Computed values

At the MACE-MPA-0 (machine-learned potential) level, NiMnSrAs2 in I-4m2 (remark: doubtful: it relaxed to a cell whose proportions differ from the given one's by over 8%) shows a shear modulus (Hill average) of 23.07 GPa, a Young's modulus (Hill average) of 60.38 GPa, an elastic constant C11 of 107.3 GPa, an elastic constant C12 of 24.83 GPa, an elastic constant C13 of 45.80 GPa and an elastic constant C33 of 51.05 GPa.
At the BLYP+SOC level, PtRh5Fe2 in I4/mmm (+3% biaxial strain in the (001) plane) shows a net moment of 0.98 μB per atom.
According to BLYP, TeS in P1 (at 2 GPa) has a calculated band gap of 0.48 eV.
According to DFT-PBEsol, Hf2NbIn in Cmcm has an energy of formation of -0.14 eV per atom.
According to DFT-HSE06, GaCoRuTa in F-43m has a calculated band gap of 0.00 eV.
According to DFT-PBEsol, ZnIrCa2O6 in R3 has a net moment of 0.28 μB per atom.
According to rMS-RPBEl, Co2RhIr3Al4 in Amm2 has a density of states within about 0.2 eV of the Fermi level of 0.665 states/eV per atom.
According to DFT-PBEsol, CdZnS2 in P-4m2 (+1.6% biaxial strain in the (110) plane, other dimensions held) (remark: doubtful) has a mean electronic relative permittivity of 6.336 and a long-wavelength refractive index (mean over directions) of 2.517.
At the HSEsol level, a two-dimensional crystal of Cd4Se3Te shows a calculated band gap of 0.17 eV.
At the vdW-DF2 level, TlRb4H5 in R-3m (remark: doubtful: it includes the strain energy of another functional's geometry) shows an energy of formation of -0.18 eV per atom.
According to DFT-PBEsol, Co6TiGe5 in Cmmm has a net moment of 0.32 μB per atom.
At the rev-vdW-DF2 level, O3-cobalt(IV) oxide shows a density of states within about 0.2 eV of the Fermi level of 0.872 states/eV per atom, a mean Fermi velocity of 1.534 10⁵ m/s, a spin polarisation near the Fermi level of -52.68 % and a largest spin moment on one atom of 0.597 μB.
According to DFT-PBEsol, Fe3Ta2Ti in P4/mmm has a net moment of 0.28 μB per atom.
According to DFT-r2SCAN, Ca4Bi4O8IBr3 in Cm (-1% biaxial strain in the (010) plane) has a longest distance from Ca to its first shell of neighbours of 2.332 Å and a strain normal to the (010) plane of 0.440 %.
According to evGW@r²SCAN, oxalonitrile in Pbca (-2% biaxial strain in the (001) plane) has a calculated smallest direct gap of 9.887 eV.
According to DFT-HSE06, PtSTe in F-43m has a bulk modulus of 51 GPa.
According to DFT (LDA), H2Hg2O3 in P-3m1 has a volume of 11.1 Å³ per atom.
At the DFT (LDA) level, InScGe2O7 in C2/m (C2 order with 67% unlike pairs) (remark: doubtful: it includes the strain energy of another functional's geometry) shows an energy of formation of -2.40 eV per atom.
According to DFT-r2SCAN, lanthanum orthotantalate in Pbca (+2.4% biaxial strain in the (001) plane, other dimensions held) has a hole mass (harmonic mean over directions) of 1.018 m_e, an energy relative to the unstrained cell of 18.90 meV/atom and a mean in-plane stress, positive in tension of 8.224 GPa.
According to DFT-r2SCAN, AlNi2Mg2 in Immm has a longest distance from Al to its first shell of neighbours of 2.347 Å.
When InSe (rhombohedral, R3m) is measured, the smallest direct gap is 1.35 eV. At the DD-RSH-CAM level, indium(II) selenide in P41212 shows a calculated smallest direct gap of 2.514 eV and a median energy of the optical transitions of 4.700 eV.
At the DFT-PBEsol level, Al3PAsSb in P3m1 shows an elastic constant C13 of 36.49 GPa, an elastic constant C33 of 134.9 GPa, an elastic constant C44 of 31.40 GPa, a Poisson's ratio (Hill average) of 0.272, a Vickers hardness (empirical estimate) of 5.494 GPa and a longitudinal speed of sound in a polycrystal of 5.724 km/s.
According to MS-PBEl, A15 V3Au in Pm-3n (-1% uniaxial strain along [001]) has a density of states within about 0.2 eV of the Fermi level of 1.571 states/eV per atom, an energy relative to the unstrained cell of 1.330 meV/atom and a uniaxial stress, positive in tension of -2.809 GPa.
According to DFT-HSE06, AlIn2BP4 in Amm2 has an onset of strong absorption (10 per μm) of 2.705 eV, a reflectance at 589 nm of 29.72 %, a refractive index at 589 nm of 3.380, an extinction coefficient at 589 nm of 0.225, a refractive index at 193 nm of 1.985 and an extinction coefficient at 193 nm of 3.005.